Computed values

When Zn2Mn3O8 (P4332) is calculated with r2SCAN, the average volume per atom is 10.5 Å^3/atom.

When ordered Ba0.5Ca0.5V2N4 (P-31m) is calculated with r2SCAN, the B_0 is 103 GPa.

When the (001) surface of ZrTiPd (Amm2) is calculated with r2SCAN, the meta-GGA (r2SCAN) adsorption energy for *H is -1.28 eV, the r²SCAN adsorption energy of OH is -2.972 eV and the r2SCAN adsorption energy of H relative to that of OH is 1.70 eV.

We ran r2SCAN+U on majindeite (Mg2Mo3O8) and found that its specific capacity Q at full Li insertion is 57 mAh/g.